Calculated properties

Au interstitial in a-Ru50Ta50, initially placed in the largest voids and relaxed, averaged over sites | PBEsol on r²SCAN geometries (remark: the same calculation in r2SCAN missed its lab check; a learned potential made the glass; single hops understate the barrier to diffusion) | single-hop diffusion barrier, easiest hop 1.48 eV
isolated Be⁰–W⁰ atom pair, most stable electronic state found, E = 0 for the dissociated atoms | scalar-relativistic ωB97M-V (remark: not checked against measurements) | energy relative to the separated atoms at R = 0.45 Å 649.6 eV | energy relative to the separated atoms at R = 0.5 Å 474.0 eV | energy relative to the separated atoms at R = 0.6 Å 267.4 eV
a Ga dangling bond (backed by three As) near the interface of HfO2 on GaAs(110), 1.0 Å into the GaAs from interface 2, the lower (110) face of GaAs against HfO2, total charge +1, reaction: Ga-H + H in a bond of the channel → bare Ga + H2 | HSE06 + transition-state theory with a kT/h prefactor (remark: one path at one site in one model; the bonds that change differ from those named; not checked against measurements) | lg(kf/s⁻¹), ZPE-corrected, at 125 °C 0.7 | lg(kf/s⁻¹), ZPE-corrected, at 400 °C 5.9 | log10 of the reverse-reaction rate per second with zero-point vibrational energy correction, 125 °C 4.7 | log10 of the reverse-reaction rate per second with zero-point vibrational energy correction, 400 °C 8.3
an interstitial H2 molecule in amorphous InGaZnO4 (cooled at 3 K/ps), Fermi level at the conduction band minimum, against H2 gas | r²SCAN (remark: a learned potential made the glass; not checked against measurements) | σ(E_form) over void-adjacent sites (intact H2, q = 0) 0.05 eV
2H-WSe2, palladium on the tungsten site, optimal growth conditions for doping, Pd at -0.55 eV and W at -1.41 eV on a chemical-potential scale where the pure elements are 0 | r²SCAN+rVV10 with HSE06 band edges (remark: the defect may not keep this charge in a larger cell; not checked against measurements) | formation energy at the VBM for charge state -3 6.75 eV
Σ51 (117)[1-10] symmetric tilt grain boundary in rock-salt TiN | GGA-PBEsol (remark: not checked against measurements) | grain boundary energy 2.537 J m⁻²
Al,V-codoped polar orthorhombic HfO2 (Pca2₁) with 6.25% Al and 6.25% V on the cation sites, stress-free, one Hf28Al2V2O64 SQS, monodomain, 1 = long axis, 3 = polarization direction with fluorite as the nonpolar reference | r²SCAN+rVV10 | frozen-ion piezoelectric constant e33 0.50 C/m² | internal-relaxation part of the piezoelectric stress coefficient e33 -2.30 C/m² | clamped-ion C33 462 GPa
clean (0001) surface of ruthenium, reaction Si(nPr)(OMe)3 → C6H15O3Si* + H* (by C-H scission; Si(nPr)(OMe)3 = trimethoxy(propyl)silane), in-plane cell area 1.01 nm², pressure of the gas 10 Pa | transition-state theory on rev-vdW-DF2//r²SCAN+rVV10 (remark: this method missed its lab check on sticking probabilities; assumes that the H is carried off; with estimated vibrations) | log10 of the net turnover frequency in s⁻¹ at 150 °C, neglecting competing reactions 4.3 | log10 of the net turnover frequency in s⁻¹ at 250 °C, neglecting competing reactions 4.1 | log10 of the net turnover frequency in s⁻¹ at 350 °C, neglecting competing reactions 3.0 | log10 of the net turnover frequency in s⁻¹ at 450 °C, neglecting competing reactions 2.0
gaseous BrCl⁺, doublet, cation of: bromine monochloride | ωB97X-D3(BJ) | Hirshfeld charge of the bromine atom 0.62 e | Hirshfeld charge of the chlorine atom 0.38 e | Hirshfeld spin population on the Br atom 0.61 | Hirshfeld spin population on the Cl atom 0.39
gaseous PH2(OEt), name: ethoxyphosphine | ωB97M-V//ωB97X-D3(BJ) | ΔE_relax (cation, neutral geometry → cation geometry) -1.12 eV
Si(110):H with one H on every top-layer Si atom, after uptake of 1.6 HCl per nm², reaction HCl(g) → HCl(surface, split or whole), surface area of 1.25 nm² per cell | HSE06//r²SCAN+rVV10 (remark: r2SCAN+rVV10 missed its lab check on metals; a rebuilt layer, which a real surface needn't reach) | ΔEr averaged over coverage from 0 to this value -0.48 eV | incremental reaction energy, averaged from 0.8 per nm² up to this coverage -0.77 eV
bare Cu(111) versus methylated amorphous SiO2 (a model of SiOCH), with 2.8 Si-CH3 and 1.4 OH per nm², initial uptake of trimethylaluminium with no inhibitor, precursor at 10 Pa | transition-state theory on rev-vdW-DF2//r²SCAN+rVV10 (no better than guessing on published processes) (remark: this method missed its lab check on sticking probabilities; first steps on ideal surfaces, not a film's selectivity; one patch of a glass that a learned potential made; the limits are for a further step that takes 1 s or no time; the slab may have a lower form; this approach missed its lab check on selectivity; uptake on Cu(111) may be too high) | lower estimate of log10 of the relative uptake rate, Cu(111) vs. SiOCH, at T = 150 °C -7.5 | lower estimate of log10 of the relative uptake rate, Cu(111) vs. SiOCH, at T = 250 °C -6.5 | lower estimate of log10 of the relative uptake rate, Cu(111) vs. SiOCH, at T = 350 °C -5.4 | upper limit of log10 of the uptake rate on Cu(111) over that on SiOCH at 150 °C 0.1 | upper limit of log10 of the uptake rate on Cu(111) over that on SiOCH at 250 °C 0.4 | upper limit of log10 of the uptake rate on Cu(111) over that on SiOCH at 350 °C 0.7
clean (111) surface of platinum, reaction MoF6 → MoF5* + F*, A = 1.07 nm² per cell | rev-vdW-DF2//r²SCAN+rVV10 (remark: r2SCAN+rVV10 missed its lab check on barriers; a higher saddle may lie on the way; a structure isn't fully relaxed; its electronic state is in doubt) | activation energy from the adsorbed state 1.06 eV
gas-phase silylation reaction Zn(C2H5)2 + SiH4 → Zn(C2H5)(SiH3) + C2H6 | PBE0-D3(BJ)//ωB97X-D3(BJ) (remark: not checked against measurements) | ΔH_rxn at 298 K -55.9 kJ/mol
gaseous AlMe(O2CH), name: (formato)(methyl)aluminium | ωB97M-V//ωB97X-D3(BJ) (remark: not checked against measurements) | ionisation energy (vertical) 7.19 eV | adiabatic ionisation potential (AIP) 6.15 eV | VEA 0.60 eV | adiabatic electron affinity EA_ad (anion undergoes rearrangement) 1.21 eV | vertical detachment energy (VDE) of the structurally rearranged anion 2.15 eV
wurtzite AlN (P63mc), palladium on the aluminum site, charge state 0, 3 unpaired spins, defect concentration 1e20 cm⁻³, at 300 K in the relaxation time approximation | r²SCAN + T-matrix and Boltzmann transport (remark: this method missed its lab check; leaves out scattering by the defect's spin or reorientation) | upper cutoff frequency for 50% of the cumulative phonon thermal conductivity 6.1 THz | mean free path below which phonons carry 50% of the heat 67 nm